DFT-HSE06 predicts that the point defect Si_{i} in cubic Y2O3 (lowest-energy state along the hop path) (remark: a rival form or path lies close; not checked against measurements) has a P_min (q = 0), lowest principal value of the elastic dipole tensor Pij (P > 0 for expansion) of 6.9 eV, a middle principal value of the elastic dipole tensor Pij at q = 0 (positive = expands the crystal) of 15.7 eV and a largest principal value of the elastic dipole tensor in charge state 0 (positive for lattice expansion) of 22.7 eV.

TASK predicts that an Hf2=O• dangling bond near the a-HfO2/1L WS2 interface (distance from interface 2 into the amorphous HfO2: 1.2 Å) (remark: one site in one model; shallow levels aren't counted) has a thermodynamically stable charge state over the entire 1L-WS2 band gap of -1 e.

DFT-r2SCAN gives P63mc GaN containing 1.2×10²¹ cm⁻³ of Sb_N substitutional defects (2.78% of N sites) (neutral dopants arranged periodically, fixed undoped r2SCAN cell, without spin-orbit interaction) (remark: not checked against measurements) a conduction-band velocity normalised to the undoped value, after correction for supercell folding, at the energy to which one electron per dopant would fill the band of 0.98, a spectral weight of the unfolded conduction band at the level corresponding to one electron per dopant of 89 %, a site-projected CB weight on Sb (at the filling level for 1 electron/dopant) of 1.0 % and a CB weight on replaced host atom (undoped, at EF for n = N_dopant) of 1.8 %.

DD-r2SCAN predicts that the Li_{i}–Fe_{Ga} complex in α-GaN (lowest formation energy configuration for each q) (remark: not checked against measurements) has a relaxation volume in charge state 0 of 7.2 Å³, a rate of change of formation energy with (001) in-plane biaxial tensile strain at charge 0 of -139 meV/%, a strain derivative of the defect formation energy for uniaxial stress along [100] (tensile strain positive), charge state 0, minimum over defect orientations of -61 meV/% and a dE_f/dε for uniaxial stress ∥ [100] (ε > 0 in tension, q = 0, max. over orientations) of -40 meV/%.